Formula, Case, Theory, Pb–ligand carbonyl O Wiberg bond index, Wiberg bond index (WBI) between Pb and the hydroxo ligand
aqueous [Pb(C5H7O2)(OH)], "distorted trigonal pyramidal, singlet, ligand bound by 2 carbonyl O; ligand, in any protonation state: acetylacetonate", ωB97M-V/SMD//B3LYP-D4 with no outer waters, 0.35, 0.58